formula & space group & case & method & remark & result \\
\hline
TaTi2Ru3 & P4/mmm, #123 & - & SCAN & - & density of states within about 0.2 eV of the Fermi level 0.626 states/eV per atom \\
cupric telluride & P42/mnm, #136 & - & DFT-HSE06 & - & density of states within about 0.2 eV of the Fermi level 0.454 states/eV per atom \\
Y6AlSn & P4/mmm, #123 & - & DFT-PBEsol & - & density of states within about 0.2 eV of the Fermi level 1.213 states/eV per atom; shear modulus (Hill average) 33.23 GPa; Young's modulus (Hill average) 82.89 GPa; elastic constant C11 88.22 GPa; elastic constant C12 38.48 GPa; elastic constant C13 37.38 GPa \\
InCrO2 & R-3m, #166 & - & optB88-vdW & - & density of states within about 0.2 eV of the Fermi level 0.219 states/eV per atom; mean Fermi velocity 2.074 10⁵ m/s; largest spin moment on one atom 2.819 μB \\
MnNi3S4 & P-43m, #215 & - & BEEF-vdW & - & density of states within about 0.2 eV of the Fermi level 0.560 states/eV per atom \\
NiCuTe & F-43m & at 5 GPa & DFT-r2SCAN & - & density of states within about 0.2 eV of the Fermi level 0.476 states/eV per atom; mean Fermi velocity 6.489 10⁵ m/s \\
WMoRuNi & Pmmm, #47 & - & AM05 & - & density of states within about 0.2 eV of the Fermi level 0.584 states/eV per atom; mean Fermi velocity 4.995 10⁵ m/s; Drude plasma energy (mean over directions) 6.137 eV; resistivity times mean free path, ρλ (mean over directions) 7.901 10⁻¹⁶ Ω m² \\
NiRh2Zn3 & P4/mmm, #123 & in the unit cell of NiAu2Zn3 & BEEF-vdW & - & density of states within about 0.2 eV of the Fermi level 0.620 states/eV per atom \\
Pb2IrRhN2 & Pmmm, #47 & - & HISS & - & density of states within about 0.2 eV of the Fermi level 0.294 states/eV per atom \\
La2NiZn & Amm2, #38 & +3% (001) biaxial strain & MS0 & - & density of states within about 0.2 eV of the Fermi level 0.917 states/eV per atom; mean Fermi velocity 2.474 10⁵ m/s \\
Ti4Si2CN & P-3m1, #164 & - & DFT-r2SCAN & - & density of states within about 0.2 eV of the Fermi level 0.374 states/eV per atom; shear modulus (Hill average) 128.4 GPa; Young's modulus (Hill average) 311.9 GPa; elastic constant C11 315.8 GPa; elastic constant C12 90.78 GPa; elastic constant C13 118.7 GPa \\
NaMgAuF6 & P312, #149 & - & DFT-r2SCAN & doubtful: a missing or small moment may come from starting with too little spin, or none & density of states within about 0.2 eV of the Fermi level 1.122 states/eV per atom \\
HfNbO4 & I-4m2, #119 & at 12 GPa & WC & - & density of states within about 0.2 eV of the Fermi level 0.682 states/eV per atom \\
BaZn2SnGe & Imm2, #44 & - & vdW-DF-C09 & - & density of states within about 0.2 eV of the Fermi level 0.251 states/eV per atom \\
CaPdNiP2 & I-4m2, #119 & uniaxial ε_[001] = +3.6%, ε⊥ = 0 & mTASK & - & density of states within about 0.2 eV of the Fermi level 0.428 states/eV per atom \\
VWRhNi & Pmmm, #47 & - & HSE12 & - & density of states within about 0.2 eV of the Fermi level 0.390 states/eV per atom; mean Fermi velocity 6.778 10⁵ m/s; shear modulus (Hill average) 130.8 GPa; Young's modulus (Hill average) 340.1 GPa; Poisson's ratio (Hill average) 0.300; longitudinal speed of sound in a polycrystal 6.007 km/s \\
PdSn & P213, #198 & - & r2SCAN+rVV10 & - & density of states within about 0.2 eV of the Fermi level 0.270 states/eV per atom \\
TiRuAl6 & P4/mmm, #123 & - & rMS-RPBEl & - & density of states within about 0.2 eV of the Fermi level 0.399 states/eV per atom \\
Mg5PdZn & P4/mmm, #123 & - & PBEsol+SOC & - & density of states within about 0.2 eV of the Fermi level 0.374 states/eV per atom \\
YAu2Ga3 & P6/mmm, #191 & - & DFT-PBEsol & - & density of states within about 0.2 eV of the Fermi level 0.299 states/eV per atom; shear modulus (Hill average) 27.63 GPa; Young's modulus (Hill average) 76.08 GPa; elastic constant C11 140.4 GPa; elastic constant C12 80.44 GPa; elastic constant C13 79.84 GPa \\
VCr2 & I4/mmm, #139 & - & MS2 & - & density of states within about 0.2 eV of the Fermi level 0.495 states/eV per atom; mean Fermi velocity 5.359 10⁵ m/s \\
Ta3W & Pm-3n, #223 & - & WC & - & density of states within about 0.2 eV of the Fermi level 1.183 states/eV per atom \\
TiPtAuZn & I-4m2, #119 & - & mBEEF & - & density of states within about 0.2 eV of the Fermi level 0.653 states/eV per atom; mean Fermi velocity 4.665 10⁵ m/s \\
BaAlSn & P-6m2, #187 & - & DFT (LDA) & - & density of states within about 0.2 eV of the Fermi level 0.521 states/eV per atom; mean Fermi velocity 4.784 10⁵ m/s \\
WRuCoPt & Pmmm, #47 & in the unit cell of WRuCoNi & DFT (LDA) & - & density of states within about 0.2 eV of the Fermi level 0.805 states/eV per atom; mean Fermi velocity 3.258 10⁵ m/s; largest spin moment on one atom 0.000 μB \\
VWP2 & Imm2, #44 & - & DFT-HSE06 & - & density of states within about 0.2 eV of the Fermi level 0.372 states/eV per atom; mean Fermi velocity 4.996 10⁵ m/s \\
ZrVCu & Imma & on the lattice of ZrVIr & optB88-vdW & - & density of states within about 0.2 eV of the Fermi level 1.564 states/eV per atom; spin polarisation near the Fermi level -4.30 %; largest spin moment on one atom 0.409 μB \\
MgYNi2Bi2 & P-3m1, #164 & - & MS0 & - & density of states within about 0.2 eV of the Fermi level 0.377 states/eV per atom \\
MnAu5 & P-62m, #189 & at 6 GPa & DFT (LDA) & - & density of states within about 0.2 eV of the Fermi level 0.448 states/eV per atom; spin polarisation near the Fermi level -31.53 %; largest spin moment on one atom 3.769 μB \\
BaRh2O6 & P-31m, #162 & in the unit cell of CaRh2O6 & DFT-HSE06 & - & density of states within about 0.2 eV of the Fermi level 0.132 states/eV per atom \\
Ba2AgCuAl6 & R-3m & - & r2SCAN+rVV10+SOC & - & density of states within about 0.2 eV of the Fermi level 0.320 states/eV per atom \\
Co2SnSi2 & P-3m1, #164 & - & rSCAN & - & density of states within about 0.2 eV of the Fermi level 0.345 states/eV per atom \\